First-principles data

compound, symmetry, method, V/N [A^3/atom]
monoclinic MgWS4, "P2/c, No. 13", HSE06, 20.4
trigonal BeZnSe2, "P3m1, No. 156", r²SCAN, 20.0